{"formula": "Li2Ru4ZnP3", "sg": "P4mm, #99", "xc": "a learned potential, which relaxed it where DFT didn't", "volume of the structure optimised with an ML potential alone [Å³ per atom]": 15.07, "MLIP formation energy of the MLIP-relaxed structure [eV per atom]": -0.397, "MLIP E_hull (MLIP-relaxed structure) [meV atom⁻¹]": 181}
{"formula": "Hf2Zr2In", "sg": "Cmmm, #65", "xc": "r²SCAN", "volume per atom [Å³ per atom]": 22}
{"formula": "Cu2InGaTe4", "sg": "I-4, #82", "xc": "r²SCAN", "volume per atom [Å³ per atom]": 29}
{"formula": "MnCrO4", "sg": "Cmcm, #63", "xc": "PBE+U", "site magnetic moment (max.) [μ_B]": 4.17, "saturation magnetic polarisation Js [T]": 0.00, "E(lowest non-FM order) − E(FM) [meV per magnetic atom]": -1, "lab value": "Mn0.5Cr0.5O2 (alloy, orthorhombically distorted rutile, CaCl2 type, Pnnm): saturation moment per atom = 0.107 μB"}
{"formula": "FeGaIrO6", "sg": "Cmmm, #65", "xc": "r²SCAN+U", "total magnetic moment per atom [μB/atom]": 0.3}
{"formula": "CsMn2Sb2", "sg": "P-3m1, #164", "xc": "r²SCAN", "total magnetic moment per atom [μB/atom]": 0.0}
{"formula": "LuAgIn", "sg": "P-62m, #189", "case": "NSP calculation", "xc": "r²SCAN", "shear modulus G [GPa]": 42, "Young's modulus [GPa]": 108}
{"formula": "Tl2ZnSiSe4", "sg": "I-4, #82", "xc": "r²SCAN+rVV10", "total magnetic moment per atom [μB/atom]": 0.0}
{"formula": "KBiFe2O5", "sg": "Cmc2_1, #36", "xc": "HSE06+D3", "volume per atom [Å³ per atom]": 14}
{"formula": "Nb2NiOs5", "sg": "Cmcm", "xc": "r²SCAN", "mass per unit volume [g/cm3]": 17.11, "cohesive energy Ec [eV per atom]": 7.38, "density of states at the Fermi level [per eV per atom]": 0.86}
{"formula": "cubic K2PtBr6", "sg": "Fm-3m, #225", "case": "start: r²SCAN", "xc": "G₀W₀@r²SCAN", "lowest direct r2SCAN+G0W0 bandgap [eV]": 3.07, "difference between the direct and fundamental band gaps (G0W0 from r2SCAN) [eV]": 0.02}
{"formula": "TiNbRu2", "sg": "R-3m, #166", "xc": "PBE", "volume per atom [Å³ per atom]": 15}
{"formula": "Mn2CoGe2", "sg": "Pmma", "xc": "r²SCAN", "site magnetic moment (max.) [μ_B]": 3.57, "saturation magnetic polarisation Js [T]": 1.25, "magnitude of the spin polarisation of the Fermi-level density of states [%]": 13, "E(lowest non-FM order) − E(FM) [meV per magnetic atom]": 40}
{"formula": "K2As3", "sg": "Fmmm, #69", "xc": "HSE06", "theoretical direct gap Eg^dir [eV]": 0.92}
{"formula": "LiBaAs", "sg": "P6_3/mmc, #194", "xc": "PBE", "mass per unit volume [g/cm3]": 4.41, "cohesive energy Ec [eV per atom]": 3.16}
{"formula": "Ni2P2O7", "sg": "P-31m, #162", "xc": "r²SCAN+rVV10", "site magnetic moment (max.) [μ_B]": 1.68, "saturation magnetic polarisation Js [T]": 0.00, "E(lowest non-FM order) − E(FM) [meV per magnetic atom]": -13}